First-principles data

compound	space group	case	functional	remark	electron effective mass [m_e]
Sn2LiNaCl6	R3	-	LDA	-	1.17
PbZn4SeTe4	R3m	-	PBEsol	-	0.63
TlLaSe2	P63/mmc	-	optB88-vdW	-	0.72
CuCdAlSe3	Cm	-	r²SCAN+D3(BJ)-ATM	-	0.12
Ca2LiAsO	P4/mmm	-	PBEsol	-	0.15
BiAuRb2	Cmcm	-	PBEsol	-	0.20
Mg2GeSiP4	I-4	-	PBEsol	-	0.40
half-Heusler BiNiY	-	at 4 GPa	WC	doubtful: the gap is so narrow that the bands may be inverted	0.69
Al3CuAs2S2	P-4m2	-	PBEsol	-	0.19
TlCaO6Br	P312	-	GAM	-	0.42
Al2GaN2As	P21	-	AM05	-	0.19
GaInScYN4	Pm	-	TASK	-	0.28
Sr3GeO	Imma	-	HSE06	-	0.13
Ba2BiI	R-3m	-	HSE06	-	0.39
Zn2CaSrCl8	I-4	-	r2SCAN	-	0.43
CdMg2CaO4	Cmmm	-	HSE06	-	0.31
LaLiTe2	R-3m	-	r2SCAN	-	0.45
HgMgZnS2Se	Pm	-	PBEsol	-	0.08
AlGa4As2P3	Imm2	-	HISS	-	0.33
magnesium orthogermanate	Imma	-	r2SCAN	-	0.34
CsAcF4	P4/mmm	-	rSCAN	-	0.53
HgMg4SSe4	R3m	-	SOGGA	-	0.12
TiHf2Se4S2	P-1	-	r²SCAN+D3(BJ)	doubtful	0.61
NbCs3O4	Imm2	-	TASK	-	0.68